Simulation summary

r2SCAN on r2SCAN+rVV10 geometries gives a C atom (bonded to 3 H and Ga; C-Ga 2.00 Å; one of 2 alike) of intact adsorbed GaMe3 on monoclinic ZrO<sub>2</sub>(-111) hydroxylated to 4.5 bridged OH groups/nm² (adsorbed at an areal density of 0.75/nm²) (remark: a bond of the surface opens) a net Bader charge of the carbon atom in the ground state of -0.45 e, a Bader charge of C with the core hole (hole charge included) of -1.22 e and an adsorbate Bader electron gain in the core-hole state (overstates charge transfer) of 0.13. r²SCAN predicts that C interstitial migration in HfN in Fm-3m (at the rate-limiting saddle point for three-dimensional migration, C adjacent to 4 N and 4 Hf, while at equilibrium C replaces one N and pushes it off its site) has a C Bader charge of -1.18 e and a carbon atomic volume V from Bader partitioning of 8.4 Å³. r²SCAN predicts that Se on the P site adjacent to C on the P site in zinc blende InP in F-43m (charge 0, atom: C with 4 In at 2.20 to 2.24 Å, part of the defect) has a net Bader charge on C in the ground state of -1.15 e. r2SCAN on r2SCAN+rVV10 geometries predicts that a C atom (in C2H5Zn; bonded to 2 H, C and Zn) of reacted ZnEt2 (split into C2H5Zn (on Ge and O) and C2H5 (on Si)) on OH/H-terminated Si<sub>0.5</sub>Ge<sub>0.5</sub>(100) (OH on Si and H on Ge of each dimer, alternating sides along the row) (adsorbed at an areal density of 0.82/nm²) (remark: one random arrangement of the alloy; other products may be lower) has a net Bader charge of the carbon atom in the ground state of -0.31 e, a Bader charge of C with the core hole (hole charge included) of -1.14 e and an adsorbate Bader electron gain in the core-hole state (overstates charge transfer) of 0.36.